Simulation summary

a-In–Ga–Zn–O with cation ratio In:Ga:Zn = 1:3:6, O atom (of those within 4 Å) whose 1s level changes most at an O vacancy (charge +2) by r2SCAN with a full core hole (remark: such values missed their lab check; a learned potential made the glass; some sites aren't minima in HSE06; most sites include a lasting rearrangement of the glass) => O K-edge XAS center-of-mass shift vs. the same atom with no defect (avg. of the 3 sites with 1 O–Ga and 2 O–Zn bonds) 0.07 eV, O K-edge XAS center-of-mass shift vs. the same atom with no defect (avg. of the 6 sites with 1 O–Ga and 3 O–Zn bonds) -0.22 eV, per-atom defect-induced shift of the O K-edge centroid, averaged over the 4 O sites coordinated by 1 In, 1 Ga and 1 Zn -0.05 eV, per-atom defect-induced shift of the O K-edge centroid, averaged over the 7 O sites coordinated by 1 In, 1 Ga and 2 Zn -0.06 eV, O K-edge XAS center-of-mass shift vs. the same atom with no defect (avg. of the 3 sites with 1 O–In and 3 O–Zn bonds) 0.08 eV, average defect-induced shift in the spectral centroid of the O K edge, same atom with and without the defect, for the 3 absorbing sites bonded to 4 Zn -0.14 eV